Calculated properties

a single gas-phase pair of neutral Ir and Pt atoms (minimum-energy electronic state among those found) was studied in scalar-relativistic r2SCAN, where its splitting between the two lowest-energy electron configurations found (R = 1.8 Å) equals 0.52 eV and its splitting between the two lowest-energy electron configurations found (R = 2 Å) equals 0.03 eV.
Within scalar-relativistic r2SCAN, a single gas-phase pair of neutral Be and O atoms (minimum-energy electronic state among those found) is found to have a splitting between the two lowest-energy electron configurations found (R = 0.07 Å) of 0.97 eV, a splitting between the two lowest-energy electron configurations found (R = 0.1 Å) of 0.40 eV, a splitting between the two lowest-energy electron configurations found (R = 0.15 Å) of 0.06 eV, a splitting between the two lowest-energy electron configurations found (R = 0.6 Å) of 0.10 eV and a splitting between the two lowest-energy electron configurations found (R = 0.7 Å) of 0.41 eV.